compound & symmetry & system & functional & remark & result \\
\hline
Al(NMe2)3 adsorbed on hydroxylated monoclinic ZrO2(-111), with 4.5 bridging OH per nm² & - & intact molecule, surface coverage 0.75 nm^-2 & r2SCAN+rVV10 & not checked against measurements; counts from the monomer, though the vapour can be largely dimers; a bond of the surface opens & adsorption energy, defined as E(adsorbate/surface) − E(surface) − E(free adsorbate) -3.43 eV \\
methylated a-SiO$_2$ (SiOCH model) with 2.8 Si-CH$_3$ and 1.4 OH per nm² & - & reaction O-H* + Hf(NMe2)4 → O-Hf(NMe2)3* + HNMe2 (Hf(NMe2)4 = tetrakis(dimethylamido)hafnium) at a full inhibitor layer of (dimethylamino)trimethylsilane (bound by SiMe3(NMe2) + H* → SiC3H9* + C2H7N; 0.7 per nm²), 1.45 nm² slab cell, gas phase at 10 Pa & transition-state theory on HSE06-D3(BJ)//r2SCAN+rVV10 & not checked against measurements; from a constrained structure, not a true saddle; one patch of a glass that a learned potential made; the slab may have a lower form; the top may be a constrained point on the way into the layer; with estimated vibrations & Arrhenius parameter E$_a$ for the rate constant from the adsorbed state at 250 °C 0.62 eV; base-10 logarithm of the unimolecular rate constant from the adsorbed state in s⁻¹ at 250 °C 3.9; log10 of the backward rate constant (s⁻¹) at 250 °C -0.3; log10 of the reactive sticking coefficient at 250 °C -7.1 \\
gaseous Zr(CH2SiMe3)Cl3 & - & name: trichloro(trimethylsilylmethyl)zirconium & ωB97M-V//ωB97X-D3(BJ) & - & cation energy change on optimisation from the neutral molecule's geometry (cation isomerises) -0.79 eV; E(anion, optimized) − E(anion, neutral geometry) -0.57 eV \\
isolated Rh adatom at an Si-alloyed B-type step edge on Rh(111) (Si in alternate edge sites) & - & - & r2SCAN+rVV10 & this method missed its lab check on barriers; the slab's magnetism may be an artefact; the added element's arrangement is assumed & diffusion barrier for hops on the terrace above the step 0.188 eV; energy barrier for hops parallel to the step, at its lower edge 1.022 eV; step-edge crossing barrier for a downward hop, referenced to the adatom at the upper edge 0.323 eV; additional step-edge barrier for hopping down, taken as descent saddle energy minus terrace saddle energy -0.372 eV; push-out barrier for step descent, from the upper edge 0.241 eV; Schwoebel barrier for exchange at the step edge (descent saddle less terrace saddle) -0.454 eV \\
breakup of surface-bound CH$_3$NH$_2$ into adsorbed CH$_3$ and NH$_2$ fragments on the (110) face of CoAl & - & - & non-spin-polarized r2SCAN+rVV10//rev-vdW-DF2 in VASP & the same calculation in rev-vdW-DF2 missed its lab check; these minima needn't be the lowest & forward barrier height from the neighboring reactant-side minimum to the saddle point 2.185 eV; reverse activation barrier from the local minimum immediately after the transition state 2.228 eV \\
zinc blende AlN with Nd on 33.3% of the cation sites & - & stress-free, one quasi-random Al32Nd16N48 cell & PBEsol & not checked against measurements & ΔE vs. wurtzite (B4) 64.1 meV per formula unit \\
bixbyite indium(III) oxide & No. 206 & platinum in an interstitial position & HSE06 + a hydrogenic model with r2SCAN's band mass & a lower state may be missing; spin-orbit coupling matters here, and is left out; less sure for a partly filled d or f shell; the host's gap may be too narrow; this method missed its lab check & (2+/+) CTL above the VBM 2.51 eV; (2+/+) CTL below the CBM 0.10 eV; (+/0) CTL above the VBM 2.58 eV; (+/0) CTL below the CBM 0.03 eV \\
ordered Hf$_{0.5}$Zr$_{0.5}$O$_2$ & No. 7 & oxygen self-interstitial, polar orthorhombic phase, Hf and Zr in alternate (001) planes, charge +1, spin 1/2, about C1 symmetry, nucleus: O with 2 Zr at 2.04 to 2.21 Å and 1 Hf at 2.14 Å, 2.45 Å from the atom with the most spin & HSE06 & this charge is never the stable one & PAW-sphere p spin population of the atom 0.032 electrons \\